Simulation summary

## Ru4Co5 [I4/mmm]
SevenNet-l3i5 (machine-learned potential) results
remark: doubtful: it relaxed to a cell whose proportions differ from the given one's by over 8%
E_form: 0.14 eV atom⁻¹

## HfCr3C2N2 [R-3m]
HSE06 hybrid DFT results
remark: not the ground state; doubtful
E_form: -0.40 eV atom⁻¹

## ScInAl2N4 [Cmmm]
DFT (PBEsol) results
E_form: -0.95 eV atom⁻¹

## Sr2HfTiSe6 [P4mm]
SevenNet-0 (machine-learned potential) results
E_form: -1.41 eV atom⁻¹

## Ge4H8N2S2 [C2/c]
r2SCAN+rVV10 results
E_form: 0.05 eV atom⁻¹

## SrPd5 [F-43m]
HSE06 hybrid DFT results
remark: doubtful: it includes the strain energy of another functional's geometry
E_form: -0.36 eV atom⁻¹

## LiTlO [P63mc]
MACE-MPA-0+D3(BJ) (machine-learned potential) results
E_form: -1.26 eV atom⁻¹

## MgCoCu2B [P4/mmm]
RPA@r2SCAN results
E_form: 0.06 eV atom⁻¹

## MnPd2Pt9 [P4/mmm]
DFT (PBEsol) results
E_form: -0.13 eV atom⁻¹

## Mg7In [P-6m2]
DFT (PBEsol) results
E_form: -0.04 eV atom⁻¹

## Nb2Pd [Fmmm]
DFT (PBEsol) results
E_form: -0.25 eV atom⁻¹

## CoCuAl2 [Imm2]
DFT (PBEsol) results
E_form: -0.25 eV atom⁻¹

## RbTl2TaSe4 [I-42m]
optB88-vdW results
E_form: -0.91 eV atom⁻¹

## Na4CdAs2 [R-3m]
r2SCAN meta-GGA results
E_form: -0.52 eV atom⁻¹

## C8H10INO [P-1]
r2SCAN+D3(BJ) results
E_form: -0.26 eV atom⁻¹

## NbO2 [I41/amd]
r2SCAN meta-GGA results
E_form: -2.72 eV atom⁻¹
observed: NbO2 (I41/a): formation enthalpy -794.24 kJ/mol, or -2.7439 eV/atom